HSE06 hybrid DFT run on InGa2As3 [Cm, No. 8], biaxially strained by +0.8% in the (10-10) plane ({211} in cubic notation) (remark: doubtful: the step to a band edge, which was taken from another method's bands, may not hold here) finished: theoretical largest E_g near the Fermi energy = 0.485 eV, theoretical HOMO-LUMO gap = 0.485 eV
DFT (PBEsol) run on ScTaO4 [I41md, No. 109] finished: effective mass of electrons = 0.89 m0
DFT (PBE) run on PdPt3S3Te [Pm, No. 6] (remark: doubtful: it includes the strain energy of another functional's geometry) finished: formation energy = -0.3 eV atom⁻¹
DFT (PBEsol) run on CuPt-ordered Ga2AsSb [R3m], (11-20) surface, 4.2 Å film finished: E_vac − E_CBM = 3.8 eV
DFT (PBE) run on NaScAg2AsP [P321] finished: ΔH_mix relative to NaScAg2As2 (P-62m) and NaScAg2P2 (P-62m) = 7.232 meV/atom
PET-OMat-S (machine-learned potential) run on InGaAl2Se6 [Pm, No. 6] finished: formation energy = -0.7 eV atom⁻¹
DFT (PBEsol) run on W3MoSe4Te4 [P3m1, No. 156], neutral missing W atom (V_W) (next to 6 Se), periodic cell with 36 atoms (remark: doubtful: the moment doesn't fit the electron count, so bands are partly filled on this k-mesh) finished: total magnetization of the cell = 0.952 μ_B, highest spin moment of any atom = 0.070 μ_B
PET-OMat-S (machine-learned potential) run on ordered InP0.5As0.5 [Cm, No. 8] finished: formation energy = -0.2 eV atom⁻¹
PET-OMat-S (machine-learned potential) run on ordered Sn0.25Ge0.75 [P3m1, No. 156], neutral missing Ge atom (V_Ge) (next to 4 Ge), germanium-rich, 36 atoms/cell finished: energy of formation = 1.4 eV
r2SCAN+rVV10 run on PbS, (001) surface slab, ~12 Å thick finished: ionization potential (IP) = 4.5 eV
PW91 run on CrTaC2 [R-3m, No. 166] finished: D(E) averaged from about 0.2 eV below to about 0.2 eV above E_F = 0.428 states/eV per atom, avg. Fermi velocity v_F = 4.331 10⁵ m/s, spin polarization near the Fermi level = 28.19 %, highest spin moment of any atom = 1.941 μ_B
DFT (PBE) run on LaY (10-10) [R-3m, No. 166], d_slab = 7.4 Å finished: electron work function = 3.0 eV
rev-vdW-DF2 run on SnGeBi4Te8 [C2/m, No. 12], nanosheet, 2-layer-thick film finished: cleavage energy E_cl = 0.3 J/m²
DFT (PBEsol) run on zinc-blende GaAs (110) [F-43m, No. 216], d_slab = 10.1 Å finished: E_vac − E_CBM = 4.3 eV [experiment: electron affinity 4.07 eV (single crystal, (110) face, photoelectric threshold minus gap)]
DFT (PBEsol) run on scheelite SrWO4 (001), d_slab = 5.9 Å finished: E_vac − E_CBM = 2.5 eV
DFT (PBEsol) run on NbCd3 [Pm-3m, No. 221] finished: formation energy = 0.1 eV atom⁻¹